Computed values

compound  symmetry  case  theory  result
Bi2CmO4At  P4/mmm, No. 123  -  r2SCAN meta-GGA  electron effective mass 0.18 electron masses
Al2Pd9Mg  P4/mmm, No. 123  -  r2SCAN meta-GGA  volume 14.7 Å³ per atom
Sn2PdBaGe  I4mm, No. 107  119Sn Mössbauer spectroscopy  r2SCAN meta-GGA  isomer shift against CaSnO3 or SnO2 (Sn) 2.25 mm/s; quadrupole splitting (Sn) -1.49 mm/s; field gradient Vzz (Sn) 17.4 ×10²¹ V/m²; field gradient's asymmetry (Sn) 0.43
GaPd2SrSb  P4/nmm, No. 129  -  r2SCAN meta-GGA  unscreened plasma energy of free electrons 4.54 eV; least unscreened plasma energy over polarisations 4.26 eV; lowest plasmon 12.89 eV; plasmonic quality −ε1/ε2 at 633 nm 0.81; sunlight absorbed by an opaque piece 38 %; daylight through a 10 nm film 45 %
GaScBa  P4/nmm, No. 129  -  r2SCAN meta-GGA  states at the Fermi level per eV per atom of its element (Ba 5d) 0.088; states at the Fermi level per eV per atom of its element (Sc 3d) 0.088; states at the Fermi level per eV per atom of its element (Ga 4s) 0.001; states at the Fermi level per eV per atom of its element (Ga 4p) 0.26
NaRbSiF6  P312, No. 149  -  r2SCAN meta-GGA  electrons per atom (filled shells, Rb 4p) 6.0; band centre from the valence band top (filled shells, Rb 4p) -6.40 eV; electrons per atom (filled shells, Si 3p) 0.6; band centre from the valence band top (filled shells, Si 3p) -3.70 eV; electrons per atom (filled shells, F 2p) 5.7; band centre from the valence band top (filled shells, F 2p) -1.62 eV
C10H20Br2GeS4  P2/c, No. 13  -  r2SCAN+rVV10  bulk over shear modulus 3.08; longitudinal sound speed 2.88 km/s; transverse sound speed 1.37 km/s; mean sound speed 1.54 km/s; Debye temperature 205 K; minimum lattice thermal conductivity 0.62 W/(m K)
NpMgRbTe3  Cmcm, No. 63  -  r2SCAN+rVV10  electron effective mass 3.60 electron masses
In3MnTi4  P4/mmm, No. 123  -  r2SCAN meta-GGA  mean Bader charge (Ti) 0.95 e; mean Bader charge (Mn) -1.30 e; mean Bader charge (In) -0.83 e
Th2PuS3  C2/m  -  r2SCAN meta-GGA  states at the Fermi level per eV per atom of its element (Th 6d) 0.55; states at the Fermi level per eV per atom of its element (Th 5f) 0.37; states at the Fermi level per eV per atom of its element (Pu 6d) 0.37; states at the Fermi level per eV per atom of its element (Pu 5f) 1.45; states at the Fermi level per eV per atom of its element (S 3p) 0.053
RhAsP  P21/c  -  r2SCAN shifted to the HSE06 gap  theoretical onset above band gap 0.13 eV; onset of direct absorption at 10 per μm 1.52 eV; direct absorption at 589 nm 30 per μm; efficiency of an ideal solar cell 0.5 μm thick by direct absorption 25.9 %
V2Mo2C3  C2/m  -  r2SCAN meta-GGA  interband ε2 (0.5 eV) 66; interband ε2 (0.75 eV) 54; interband ε2 (1 eV) 53; interband ε2 (1.25 eV) 37; interband ε2 (1.5 eV) 30; interband ε2 (2 eV) 21